1. am-InGaZnO4, Zn atom (bonded to 3 O; to 4 O without the defect; 2.38 Å from the defect) at interstitial H (charge -1; as a hydroxyl; nearest metals Zn at 2.4 Å, Ga at 2.4 Å, Zn at 2.5 Å, In at 2.7 Å and In at 2.8 Å): LAK on r²SCAN geometries (remark: such values missed their lab check; a learned potential made the glass; metals trap two of the electrons, and in HSE06 such forms are almost never as stable as charge +1) C_Q(⁶⁷Zn) 49.0 MHz